- In3Al2P4As (R3m, No. 160): DFT (LDA) harmonic average of the effective mass of holes over crystal directions 0.192 m_0, G_VRH 36.41 GPa, Young's modulus E in the Hill approximation 93.98 GPa, elastic tensor component C11 130.3 GPa, elastic tensor component C12 50.16 GPa
- ordered In0.5Ga0.5Se (R3m, No. 160): PBE+D3 harmonic average of the effective mass of holes over crystal directions 0.114 m_0
- Li6VBr2Cl6 (Fm-3m): DFT (LDA) harmonic average of the effective mass of holes over crystal directions 4.893 m_0, maximum atom-resolved spin moment 2.539 Bohr magnetons, mixing energy relative to Li6VCl8 and Li6VBr8 in the Fm-3m structure 14.35 meV per atom
- Li4Zn4As3P (P-43m, No. 215): DFT-r2SCAN harmonic average of the effective mass of holes over crystal directions 0.187 m_0, G_VRH 49.30 GPa, Young's modulus E in the Hill approximation 117.4 GPa, maximum phonon frequency at Γ (simulation cell) 389.5 cm-1, mixing energy relative to LiZnAs and LiZnP in the F-43m structure 3.341 meV per atom, Poisson's ratio (Hill) 0.190
- InGa2Al3P3As3 (Cm): PBEsol+D3(BJ) harmonic average of the effective mass of holes over crystal directions 0.216 m_0
- MgSn4GeO6 (Pmm2, No. 25): r²SCAN+rVV10 (remark: doubtful: the gap is so narrow that the bands may be inverted) harmonic average of the effective mass of holes over crystal directions 0.890 m_0
- AgBiCrMoO8 (I-4, No. 82): DFT-r2SCAN (remark: doubtful) harmonic average of the effective mass of holes over crystal directions 6.512 m_0
- Sn3Se2S4 (P-1, No. 2): r²SCAN+D3(BJ) harmonic average of the effective mass of holes over crystal directions 0.813 m_0
- ScIn2GaO6 (R3, No. 146): DFT-PBEsol harmonic average of the effective mass of holes over crystal directions 2.086 m_0, mixing energy relative to ScIn3O6 and ScGa3O6 in the R3 structure 11.55 meV per atom
- Ba2HfZrS6 (P21/c, No. 14): rev-vdW-DF2 (remark: doubtful) harmonic average of the effective mass of holes over crystal directions 0.378 m_0
- BaSrTi2O6 (Fm-3m, No. 225): DFT-PBE (remark: doubtful) harmonic average of the effective mass of holes over crystal directions 1.129 m_0
- CuAgAl2S4 (I-4, No. 82): DFT-PBE harmonic average of the effective mass of holes over crystal directions 0.884 m_0, G_VRH 27.27 GPa, Young's modulus E in the Hill approximation 72.61 GPa, maximum phonon frequency at Γ (simulation cell) 431.2 cm-1, mixing energy relative to CuAlS2 and AgAlS2 in the I-42d structure 12.55 meV per atom, Poisson's ratio (Hill) 0.331